* ZnIrMg2Ba [P4/mmm]: r2SCAN reflectivity (450 nm) 41 %, reflectivity (550 nm) 38 %, reflectivity (633 nm) 34 %, reflectivity (650 nm) 32 %
* Fe3NiSr4O12 [Im-3m]: r2SCAN+U G 96.1 GPa, elastic modulus 237 GPa, Poisson's ratio 0.23, mass per unit volume 5.66 g/cm3, bulk modulus 147 GPa, universal anisotropy index A^U 0.04
* CoMg2H5 [I4mm]: r2SCAN CBM effective mass 0.63 m_e
* Ga2Pt3PdY2 [P3m1]: r2SCAN G 44.6 GPa, elastic modulus 120 GPa, Poisson's ratio 0.35, mass per unit volume 11.2 g/cm3, bulk modulus 132 GPa, universal anisotropy index A^U 0.16
* BaAg2Ga5 [Immm]: r2SCAN K_0 59 GPa
* VSeCl [C2/m]: HSE06 theoretical energy gap 1.64 eV
* GaSO4F [P-1]: r2SCAN S–O nearest-neighbor distance 1.47 angstrom, Ga–F nearest-neighbor distance 1.90 angstrom
* TiCu3La6Sr2O16 [Cmmm]: r2SCAN+U theoretical energy gap 1.96 eV